## scandium indium aluminum oxide (ScIn2AlO6) (space group #146)
RPBE results
remark: doubtful: it includes the strain energy of another functional's geometry
E_f: -2.20 eV per atom

## tantalum molybdenum sulfide (TaMoS4) (space group #187)
PBE+D3(BJ) results
E_f: -1.09 eV per atom

## V11CrB8 (space group P2/m)
DFT (PBE) results
E_f: -0.72 eV per atom

## Sn5SSe2Te2 (space group #44)
revPBE results
E_f: -0.38 eV per atom